First-principles data

The reaction SiH4(g) → SiH3* + H* (dissociative adsorption) at the two atoms of one dimer (bare Si and bare Si) on clean Si(001)-(2×1) with one Ga atom in the nearest equivalent top-layer site not bonded to the reaction site (2.36 nm² simulation cell) was studied in RPBE//r²SCAN+rVV10 (remark: r2SCAN+rVV10 missed its lab check on barriers), where its barrier height referenced to the adsorbed state equals 0.20 eV, its transition-state energy relative to the separated reactants equals 0.35 eV, its reverse reaction barrier equals 2.06 eV and its max(E_j − E_i) over all states i and later states j of the reaction path equals 0.35 eV.
the gas-phase dissociative ionization e⁻ + Al(OH)3 → Al(OH)2 + OH⁺ + 2 e⁻ was studied in CCSD(T)//ωB97X-D3(BJ) (remark: not checked against measurements), where its E_th (thermochemical, 0 K) equals 18.49 eV.
Within r²SCAN + harmonic transition-state theory, O-vacancy defect near the interface of an amorphous Al2O3 film on amorphous InGaZn4O7 (1.4 Å into the amorphous InGaZn4O7 from interface 2, total charge +1, reaction: H in the O vacancy → the vacancy + H on a nearby anion) (remark: one path at one site in one model; only H's modes are counted; no tunnelling; not checked against measurements) is found to have a KIE (k_H/k_D) of the forward reaction at 125 °C of 1.8 and a KIE (k_H/k_D) of the forward reaction at 400 °C of 1.6.
Within ωB97M-V/SMD//B3LYP-D4, the oxidation of the Ge–H bond in the Ge cluster model GeH(GeH3)2-H by H2O2 in aqueous solution (1 further explicit water, etchant at 1 mol/L, one-step oxidation) (remark: this method missed its lab check; probably too high, as this functional overestimates saddles with a long O-O bond) is found to have a ΔG(separated reactants → TS, 25 °C) for concerted formation of Ge–O and H–O and cleavage of Ge–H and O–O of 163.4 kJ mol⁻¹.
Within r²SCAN+rVV10, the reaction Ru(chd)(CO)3 → Ru(chd)(CO)2* + CO (Ru(chd)(CO)3 = tricarbonyl(1,3-cyclohexadiene)ruthenium) on AlN(0001), with NH2 on three in four of the top Al atoms and NH3 on the rest (1.00 nm² cell) (remark: not checked against measurements; the polar slab has an unscreened field) is found to have a ΔE_r for forming the adsorbed products from the non-interacting reactants of 1.48 eV, a ΔE, separated reactants → separated products of 1.70 eV and a reaction energy for desorption of the gaseous product of 0.22 eV.
initially bare Cu(100), after adsorbing 11.8 Br per nm² (1.01 nm² cell) was studied in RPBE//r²SCAN+rVV10 (remark: a rebuilt layer, which a real surface needn't reach; r2SCAN+rVV10 missed its lab check on level shifts), where its WF equals 5.77 eV and its Δφ vs. the unmodified surface equals 1.42 eV.
Within r²SCAN+rVV10//rev-vdW-DF2, Si2 adsorbed on Si-terminated IrSi(011) (axes b < a < c) (remark: the same calculation in rev-vdW-DF2 missed its lab check) is found to have an energy of formation from SiH4(g) and H2(g) of -1.11 eV.
Within PBEsol on rescaled r²SCAN geometries, a freestanding 1.84-nm-thick (110)-oriented thin film of copper dialuminide (CuAl2) (I4/mcm, tetragonal) (17 atomic layers, symmetric Al termination, as-cut d_12 = 1.35 Å to the subsurface Al layer) is found to have an electronic density of states at the Fermi energy, N(E_F) of 0.360 states/(eV atom).
An O atom (bonded to 1 Ga and 3 Zn; 3.65 Å from the defect) at interstitial H (charge -1; as a hydroxyl; nearest metals Ga at 2.6 Å, Zn at 2.6 Å, Zn at 2.7 Å, In at 3.0 Å and Ga at 3.2 Å) in amorphous InGaZnO4 (a-InGaZnO4) was studied in LAK on r²SCAN geometries (remark: such values missed their lab check; a learned potential made the glass; it may ionize in a larger cell; metals trap two of the electrons, and in HSE06 such forms are almost never as stable as charge +1; includes a lasting rearrangement of the glass), where its ¹⁷O NMR quadrupolar coupling parameter C_Q equals 2.73 MHz.
Ta(CH3O) on the Si-terminated (10-12) surface of TaSi2 was studied in rev-vdW-DF2 (remark: this method missed its lab check), where its E_f (vs. Ta(s), CH4(g), H2O(g), H2(g)) equals -0.34 eV.
Within HSE06 on r²SCAN+rVV10 geometries, HfO2 (polar orthorhombic Pca2₁) doped with Mg on 3.12% of the cation sublattice and charge-balanced by vacancies on 1.56% of O sites (+3% biaxially strained (111) film, disorder represented by a single Hf31MgO63 SQS, concerted polarization flip along the tetragonal pathway) (remark: the tetragonal structure is no minimum here, so the path may pass by others) is found to have a computed energy band gap (at the transition state) of 5.8 eV.
Within optB88-vdW//PBE0-D3(BJ), the gas-phase reaction Cu2(iPr-amd)2 → 2 Cu(iPr-amd) (iPr-amd: N,N'-diisopropylacetamidinate) (remark: not checked against measurements) is found to have a heat of dissociation at 298 K of 419.3 kJ mol⁻¹.